First-principles data

We ran r2SCAN+rVV10 on cubic BaSi<sub>2</sub>S<sub>5</sub> [Fd-3m, No. 227] and found that its bulk over shear modulus is 2.17, its longitudinal sound speed is 4.41 km/s, its transverse sound speed is 2.35 km/s, its mean sound speed is 2.63 km/s, its Debye temperature is 268 K and its minimum lattice thermal conductivity is 0.60 W/(m K).

We ran DFT (r2SCAN) on cubic V<sub>6</sub>InGa [Pm-3, No. 200] (remark: metallic, and in good metals electrons carry most of the heat) and found that its bulk over shear modulus is 1.99, its longitudinal sound speed is 5.47 km/s, its transverse sound speed is 3.00 km/s, its mean sound speed is 3.34 km/s, its Debye temperature is 404 K and its minimum lattice thermal conductivity is 1.0 W/(m K).

When tetragonal Tb<sub>2</sub>Ni<sub>5</sub>C<sub>3</sub> [P4/mbm, No. 127] is calculated with DFT (r2SCAN) (remark: metallic, and in good metals electrons carry most of the heat), the bulk over shear modulus is 2.25, the longitudinal sound speed is 5.68 km/s, the transverse sound speed is 3.00 km/s, the mean sound speed is 3.36 km/s, the Debye temperature is 428 K and the minimum lattice thermal conductivity is 1.2 W/(m K).

When cubic TaWCrMn [F-43m, No. 216] is calculated with DFT (r2SCAN) (remark: metallic, and in good metals electrons carry most of the heat), the bulk over shear modulus is 2.09, the longitudinal sound speed is 5.65 km/s, the transverse sound speed is 3.06 km/s, the mean sound speed is 3.41 km/s, the Debye temperature is 423 K and the minimum lattice thermal conductivity is 1.1 W/(m K).